Computed values

* PtMn2Mo [P4/mmm]: optB88-vdW (remark: doubtful) density of states within about 0.2 eV of the Fermi energy 0.868 states/eV per atom, mean magnitude of the group velocity on the Fermi surface 3.745 10⁵ m/s, spin polarization near EF -33.55 %, maximum site-projected spin moment 1.274 Bohr magnetons
* YAcRb2Se4 [P2/m]: r2SCAN (remark: doubtful) CBM effective mass 0.56 m_e
* KRbMg3GeP4 [P2]: PBEsol (remark: doubtful) hole effective mass mh* harmonically averaged over directions 0.788 m_e
* ZnCa4 [I4/mmm]: PET-OMAD-S (machine-learned potential) lowest optical-branch frequency at the BZ center (negative for an imaginary mode) 65.36 cm⁻¹
* PtBaRb2O4 [I-4m2], in the unit cell of K2BaPtO4: HSE03 (remark: doubtful) calculated E_gap 0.22 eV
* SnZrS2Te2 [P3m1], uniaxial strain ∥ [11-20]: +1.5%: HSE06+D3(BJ) calculated E_gap 0.00 eV
* Mg2Si2GeO8 [C2]: r2SCAN enthalpy of formation -2.68 eV/atom
* Ca4Li2Na2SbAsP2 [Pm]: r2SCAN enthalpy of formation -1.03 eV/atom
* Ru3Ti2Zr [P4/mmm]: PBEsol enthalpy of formation -0.68 eV/atom
* HfBi2CdO6 [R3]: PBEsol static relative permittivity 36.3
* InAl2 [Pmmn]: AM05+SOC density of states within about 0.2 eV of the Fermi energy 0.457 states/eV per atom
* InLi2 [I4/mmm]: r2SCAN phonon contribution to the basal-plane electrical resistivity at room temperature 10.03 μΩ·cm, phonon-limited resistivity along the c axis at room temperature 44.90 μΩ·cm, electron-phonon coupling strength λ 0.504, 300 K electron mean free path 9.259 nm